At the r2SCAN level, the PdCa2Si(10-1) surface (P2_1/m, no. 11) shows a r2SCAN-calculated hydrogen adsorption energy ΔE_H of -0.48 eV, a ΔE_ads(CO) at the r²SCAN level of -1.516 eV and a ΔE(H*) − ΔE(CO*) computed with r2SCAN of 1.03 eV. According to r2SCAN, SnCu2Pt5 (Pbam, no. 55) has a theoretical density of 16.91 g/cc, an energy above the convex hull of competing phases of 30 meV/atom, a cohesive energy of 5.19 eV atom⁻¹ and a N(E_F) of 0.62 per eV per atom. According to r2SCAN+rVV10, the matlockite-type SrClF(001) surface (atoms: as cut) has an E_vac − E_VBM (semilocal DFT) of 7.88 eV and a CBM depth below vacuum (semi-local functional) of 1.46 eV. According to r2SCAN, Pt5U3Si (Ima2, no. 46) has a ΔE_f of -0.95 eV atom⁻¹. At the the study of adsorption in the RPA (on RPBE's orbitals and structures) level, the 211 MAX phase AlV2C(0001) surface shows an energy of on-top CO relative to the most favourable alternative site in the random-phase approximation of 0.53 eV. According to r2SCAN, AlPtHf (Pnma, no. 62) has a theoretical density of 12.75 g/cc, an energy above the convex hull of competing phases of 23 meV/atom, a cohesive energy of 6.31 eV atom⁻¹ and a N(E_F) of 0.44 per eV per atom. At the r2SCAN+rVV10 level, PdTaCu2Te4 (P-42m, no. 111) shows a bulk modulus of 35 GPa. According to the Bethe-Salpeter equation (on r2SCAN's bands, from HSE06's gap), MgS (F-43m, no. 216) (gap: HSE06) has an energy of the lowest optically active exciton (with E_g from HSE06) of 4.29 eV. At the HSE06+D3 level, BeZnSi2N4 (Pc, no. 7) shows a calculated smallest direct band-gap energy E_g,dir of 6.33 eV, a theoretical density of 4.28 g/cc and an energy above the convex hull of competing phases of 34 meV/atom. According to r2SCAN+U, VO2(M1) (remark: the magnetic order is undecided) has a max. atomic moment of 0.82 μB, a saturation magnetisation μ_0M_s of 0.39 T and an energy of the lowest non-ferromagnetic order relative to the ferromagnetic state of 0.0 meV per magnetic atom. At the RPBE level, the Ga5CoTi(112) surface (P4/mmm, no. 123) shows a ΔE_O (RPBE) of -0.43 eV, a *CO adsorption energy ΔE from RPBE of -1.82 eV and a RPBE adsorption energy of O relative to that of CO of 1.38 eV. According to r2SCAN, the Sn2Mg6Ge(0001) surface (P-3m1, no. 164) has a r2SCAN molecular adsorption energy of H2O of -0.81 eV.